DFT results

tetragonal F4La2S2Sr (I4/mmm, no. 139), (001) in-plane biaxial strain of +1%, no out-of-plane cell relaxation | AM05 | energy relative to the unstrained cell 1.758 meV/atom | mean in-plane stress, positive in tension 1.950 GPa